{"formula": "HgMg3TeSe3", "sg": "R3m", "xc": "PBEsol+D3(BJ)", "remark": "doubtful: it includes the strain energy of another functional's geometry", "mixing energy relative to HgMg3Se4 and HgMg3Te4 in the P-43m structure [meV per atom]": 13.26}